Calculated properties

With SevenNet-0 (machine-learned potential), we obtain for hexagonal Hf2 Sn1 (space group P6₃/mmc, No. 194) (remark: without LO-TO splitting) a highest optical phonon frequency at Γ of 148 cm^-1.
Calculations on orthorhombic Co1 Fe1 Ni8 (space group Cmmm, No. 65) with MACE-MPA-0 (machine-learned potential) (remark: without LO-TO splitting) yield a highest optical phonon frequency at Γ of 263 cm^-1.
With MACE-MPA-0 (machine-learned potential), we obtain for tetragonal Co1 Ir1 Zn2 (space group P4/mmm, No. 123) (remark: doubtful: it relaxed to a cell whose proportions differ from the given one's by over 8%; without LO-TO splitting) a highest optical phonon frequency at Γ of 209 cm^-1.
Calculations on tetragonal Be1 Ge2 Hg1 P4 (space group I4̄, No. 82) with PET-OMAD-S (machine-learned potential) (remark: without LO-TO splitting) yield a highest optical phonon frequency at Γ of 546 cm^-1.
Calculations on rhombohedral Ca1 Co1 Ga4 Ni2 (space group R3̄m, No. 166) with PBEsol (remark: without LO-TO splitting) yield a highest optical phonon frequency at Γ of 251 cm^-1.
Calculations on tetragonal B1 Ni2 Ru4 Ti2 (space group I4/mmm, No. 139) with MACE-MPA-0 (machine-learned potential) (remark: without LO-TO splitting) yield a highest optical phonon frequency at Γ of 626 cm^-1.
With PBEsol, we obtain for monoclinic Co4 Mo1 Nb1 (space group C2/m, No. 12) (remark: without LO-TO splitting) a highest optical phonon frequency at Γ of 299 cm^-1.
Calculations on orthorhombic Ga1 Mn5 (space group Cmmm, No. 65) with MACE-MPA-0 (machine-learned potential) (remark: doubtful: it relaxed to a cell whose proportions differ from the given one's by over 8%; without LO-TO splitting) yield a highest optical phonon frequency at Γ of 248 cm^-1.
Calculations on V3SnC (space group Cmcm) with PET-OMAD-S (machine-learned potential) (remark: without LO-TO splitting) yield a highest optical phonon frequency at Γ of 753 cm^-1.
With MEAM (force field), we obtain for L12 TiPd3 (space group Pm-3m) (-1.2% biaxial strain in the (111) plane) (remark: without LO-TO splitting) a highest optical phonon frequency at Γ of 272 cm^-1.
With PET-OMat-S+D3(BJ) (machine-learned potential), we obtain for C6H2F4 (space group P21/c) (at 8 GPa) (remark: without LO-TO splitting) a highest optical phonon frequency at Γ of 3301 cm^-1.
Calculations on monoclinic C₈H₄As₂ (space group P2₁/c, No. 14) with rVV10 (remark: without LO-TO splitting) yield a highest optical phonon frequency at Γ of 3102 cm^-1.
Calculations on In3AsS3 (space group P21/m) with PBEsol (remark: without LO-TO splitting) yield a highest optical phonon frequency at Γ of 330 cm^-1.
With PET-OMAD-S (machine-learned potential), we obtain for monoclinic Cu1 Hg2 In1 Se4 (space group Cm, No. 8) (remark: without LO-TO splitting) a highest optical phonon frequency at Γ of 199 cm^-1.
With PBEsol+D3(BJ), we obtain for orthorhombic C₂H₃P (space group Cmc2₁, No. 36) (pressurized to 4.5 GPa) (remark: without LO-TO splitting) a highest optical phonon frequency at Γ of 2925 cm^-1.
With r2SCAN+D3(BJ), we obtain for C3H20Cl2N2O5Pt (space group P-1) (at 1 GPa) (remark: without LO-TO splitting) a highest optical phonon frequency at Γ of 3779 cm^-1.
Calculations on triclinic C₄₀H₆₀N₂O₆ (space group P1̄, No. 2) with rVV10 (remark: without LO-TO splitting) yield a highest optical phonon frequency at Γ of 3151 cm^-1.
Calculations on trigonal Al8 As4 N3 Sb1 (space group P3m1, No. 156) with MACE-MPA-0 (machine-learned potential) (remark: doubtful: it relaxed to a cell whose proportions differ from the given one's by over 8%; without LO-TO splitting) yield a highest optical phonon frequency at Γ of 654 cm^-1.
With PET-MAD-S 1.6+D3(BJ) (machine-learned potential), we obtain for orthorhombic H1 S1 Sc1 Se1 (space group Cmc2₁, No. 36) (remark: without LO-TO splitting) a highest optical phonon frequency at Γ of 2382 cm^-1.
Calculations on PtZn2Ag2 (space group Cm) with PET-OMAD-S (machine-learned potential) (remark: without LO-TO splitting) yield a highest optical phonon frequency at Γ of 190 cm^-1.
Calculations on rhombohedral Ca2 In1 O6 Sb1 (space group R3, No. 146) with SevenNet-0+D3(BJ) (machine-learned potential) (remark: without LO-TO splitting) yield a highest optical phonon frequency at Γ of 697 cm^-1.
Calculations on tetragonal Ca1 Na2 Se4 Si1 (space group I4̄2m, No. 121) with PBEsol (remark: without LO-TO splitting) yield a highest optical phonon frequency at Γ of 407 cm^-1.
With MEAM (force field), we obtain for tetragonal Co3 Cr1 (space group I4/mmm, No. 139) (remark: without LO-TO splitting) a highest optical phonon frequency at Γ of 226 cm^-1.
Calculations on tetragonal C2 Si1 Ta1 (space group P4̄m2, No. 115) with PBEsol (remark: without LO-TO splitting) yield a highest optical phonon frequency at Γ of 724 cm^-1.
Calculations on C18H8N4O2 (space group C2/m) (at 1 GPa) with MACE-MPA-0+D3(BJ) (machine-learned potential) (remark: doubtful: it relaxed to a cell whose proportions differ from the given one's by over 8%; without LO-TO splitting) yield a highest optical phonon frequency at Γ of 3251 cm^-1.
With PBEsol, we obtain for tetragonal Mg2 N4 Si1 Sn1 (space group I4̄, No. 82) (under uniaxial strain of -1% in the [001] direction) (remark: without LO-TO splitting) a highest optical phonon frequency at Γ of 769 cm^-1.
With SevenNet-0 (machine-learned potential), we obtain for CeCo2Al3 (space group P6/mmm) (remark: without LO-TO splitting) a highest optical phonon frequency at Γ of 467 cm^-1.
With PET-OMat-S (machine-learned potential), we obtain for La6FeCoC8 (space group P-1) (remark: without LO-TO splitting) a highest optical phonon frequency at Γ of 1410 cm^-1.
Calculations on orthorhombic Cd1 Hg3 S1 Te3 (space group Amm2, No. 38) with PET-OMat-S (machine-learned potential) (remark: without LO-TO splitting) yield a highest optical phonon frequency at Γ of 205 cm^-1.
With PBEsol, we obtain for monoclinic Ag2 Cu4 In2 Ni1 (space group C2/m, No. 12) (remark: without LO-TO splitting) a highest optical phonon frequency at Γ of 210 cm^-1.
With PET-OMat-S (machine-learned potential), we obtain for Sn3Si13 (space group R3m) (remark: without LO-TO splitting) a highest optical phonon frequency at Γ of 475 cm^-1.
Calculations on beta-manganese pyrovanadate (-2.4% biaxial strain parallel to (001), zero out-of-plane strain) with PBEsol (remark: doubtful: it relaxed to a cell whose proportions differ from the given one's by over 8%; without LO-TO splitting) yield a highest optical phonon frequency at Γ of 769 cm^-1.